First-principles data

| Crystal | Space group | System | Functional | Mean density of states in a window of roughly ±0.4 eV centred on EF [states/eV per atom] |
|---|---|---|---|---|
| CaTi2O4 | Cmcm | P substituting for O (next to 2 Ca and 3 Ti), 1 in 24 | r²SCAN | 0.421 |
| ordered Sn0.5Si2.5Ge2C | P1, #1 | neutral Si vacancy (site 3 of 5), 24 atoms per supercell | r²SCAN | 0.152 |
| AlGaPt2Sr | I-4m2, #119 | Pd atom occupying a Pt lattice site, substitution level 1/10 | r²SCAN | 0.435 |
| AlPtTi | P63/mmc, #194 | Cd atom occupying an Al lattice site, substitution level 1/12 | GGA-PBEsol | 0.696 |
| Y4Ag | I4/m | neutral Ag interstitial, 25-atom cell | HSE | 1.032 |
| Ge3Si2Sn | Cmc21, #36 | - | WC | 0.132 |
| Ag9ZnIn2 | P4/mmm | - | GGA-PBEsol | 0.286 |
| Sr3MgIn2 | P2/m | - | r2SCAN+D3(BJ) | 0.631 |
| Ge3NiY2 | P6/mmm, #191 | - | TM | 0.388 |
| Mg3PtPd2Zn3 | P-62m | Sn substituting for Zn, 1 in 9 | HSE12 | 0.276 |
| GaHf3N | Cmcm, #63 | neutral Ga vacancy, 30 atoms per supercell | HSE | 0.427 |
| Al4Ca2CuPt3 | P-4m2, #115 | neutral Pt vacancy (4-fold site), 30 atoms per supercell | r2SCAN+SOC | 0.435 |